Calculated properties

Co₃CuAl₂ (No. 99), biaxially strained by -3% in the (001) plane / DFT-PBEsol (remark: without LO-TO splitting) / highest optical phonon frequency at Γ 350 cm^-1
MgMn₃SeTe₃ (No. 5), same cell size and shape as MgMn₃STe₃ / DFT-r2SCAN / maximum local spin moment 4.421 μB
KNa₂P (No. 160) / OFR2 / volume per atom 29.2 A^3/atom
CsPdH₃ (No. 194) / DFT-HSE06 / minimum optical phonon frequency ω_min at the Γ point (imaginary modes negative) -1167 cm^-1